PBEsol run on intermetallic Ir2AgCu3Al2 [R3m] finished: density of states within about 0.2 eV of the Fermi level = 0.442 states/eV per atom
HSE06 run on rhodium bismuth selenide RhBiSe [P213], external pressure of 6 GPa finished: volume = 19.8 Å³/atom
PET-OMat-S+D3(BJ) (machine-learned potential) run on ordered Sc2Si0.5Ge0.5O5 [I-4m2] finished: volume = 12.9 Å³/atom
r2SCAN run on Np (neptunium) [P4/nmm], (001) in-plane biaxial strain of +1% finished: strain normal to the (001) plane = -0.859 %
MEAM (force field) run on intermetallic MnFe2Ni8 [C2/m] (remark: without LO-TO splitting) finished: top optical phonon = 300 cm-1
v2-sregTM run on Mn3AlTe6 [Pm], at 3 GPa finished: net moment = 0.96 μB/atom
OFR2 run on TaO (tantalum monoxide) [P4/nmm] finished: density of states within about 0.2 eV of the Fermi level = 0.618 states/eV per atom, mean Fermi velocity = 3.922 10⁵ m/s
LAK run on silver copper phosphide AgCu5P [P4/mmm] (remark: doubtful: it includes the strain energy of another functional's geometry) finished: energy of formation = 0.05 eV/atom
PET-OMat-S (machine-learned potential) run on chalcopyrite BCuSe2 [I-42d], (100) in-plane biaxial strain of +1% finished: volume = 17.4 Å³/atom
r2SCAN run on YAuPd4 [F-43m] finished: volume = 17.4 Å³/atom
r2SCAN run on ordered Ba0.5Sr0.5TlI3 [R3] (remark: doubtful) finished: mean electron mass = 1.07 m_e
SevenNet-l3i5 (machine-learned potential) run on aluminum gold fluoride AlAuF6 [R-3] (remark: without LO-TO splitting) finished: top optical phonon = 535 cm-1
AM05 run on intermetallic MgNbCu2 [Fm-3m] finished: volume = 14.6 Å³/atom
r2SCAN run on nickel palladium tin antimonide Ni6Pd2Sn3Sb [Pmm2], +1% strain applied along the [001] axis finished: volume = 16.1 Å³/atom
r2SCAN run on yttrium tungsten arsenide YWAs3 [P21/m], (001) in-plane biaxial strain of -1% finished: longest distance from W to its first shell of neighbours = 2.623 Å, strain normal to the (001) plane = 0.763 %
LDA run on intermetallic CrRh3 [Pm-3m], (001) in-plane biaxial strain of -2% finished: orbital moment of the most magnetic element = -0.009 μB, energy relative to the unstrained cell = 17.54 meV/atom, mean in-plane stress, positive in tension = -11.39 GPa
SevenNet-0 (machine-learned potential) run on cesium lithium iodide CsLi2I3 [P-4m2] finished: bulk modulus = 11 GPa
HSE06 run on lithium barium bismuth oxide LiBa4Bi3O12 [Im-3m], -2% strain applied along the [111] axis finished: computed smallest direct gap = 2.068 eV, energy relative to the unstrained cell = 3.189 meV/atom, uniaxial stress, positive in tension = -3.216 GPa
LDA run on L12 FePd3, ferromagnetic (111) planes stacked antiferromagnetically finished: density of states within about 0.4 eV of the Fermi level = 1.190 states/eV per atom, largest spin moment on one atom = 3.285 μB; vs experimental value: FePd3 (Cu3Au type, Pm-3m): ordered moment 2.7 μB (for Fe)
r2SCAN run on intermetallic CaPb2 [R-3m] finished: lattice constant a = 4.669 Å, lattice constant c = 16.20 Å, density = 7.403 g/cm³, mean distance to the nearest neighbour = 3.161 Å
r2SCAN+D3(BJ) run on Hf3NbSe8 [P-6m2] finished: density = 7.257 g/cm³, mean distance to the nearest neighbour = 2.659 Å, lattice constant a = 3.603 Å, lattice constant c = 25.65 Å, mean distance from the Hf site to its 6 nearest neighbours = 2.668 Å
HSE06 run on indium gallium aluminum arsenide InGa3Al3As7 [R3m], (0001) in-plane biaxial strain of -2.25% finished: lattice constant a = 3.968 Å, lattice constant c = 70.53 Å, density = 4.815 g/cm³, mean distance to the nearest neighbour = 2.448 Å, shortest distance from In to its first shell of neighbours = 2.541 Å, longest distance from In to its first shell of neighbours = 2.625 Å
evGW0@r2SCAN run on Zn5SeTe4 [I-4] finished: computed band gap = 2.47 eV
SCAN+rVV10 run on intermetallic Sc5RhAu4 [P4/mmm] finished: energy of formation = -1.09 eV/atom
MVS run on intermetallic Ca4RhGa3 [Pmm2] finished: computed band gap = 0.00 eV
MACE-MPA-0 (machine-learned potential) run on intermetallic Ru4NiCu5 [P3m1] (remark: without LO-TO splitting) finished: top optical phonon = 238 cm-1
HSE12s run on intermetallic IrAl2 [Fm-3m] finished: density of states within about 0.2 eV of the Fermi level = 0.370 states/eV per atom, mean Fermi velocity = 9.784 10⁵ m/s
MACE-MPA-0+D3(BJ) (machine-learned potential) run on C3H5AuClN [P21/m] finished: volume = 13.1 Å³/atom
SOGGA run on Y4CdAuZn2 [Pmm2] finished: volume = 22.6 Å³/atom
GW (G₀W₀@PBEsol) run on rubidium mercury scandium telluride RbHg2ScTe4 [I222] finished: computed band gap = 2.32 eV
OFR2 run on intermetallic Bi2Au2Sn [P3m1] finished: density of states within about 0.2 eV of the Fermi level = 0.557 states/eV per atom
vdW-DF2 run on wurtz-stannite copper zinc germanium selenide, (100) in-plane biaxial strain of +1.6% finished: energy relative to the unstrained cell = 3.357 meV/atom, mean in-plane stress, positive in tension = 1.350 GPa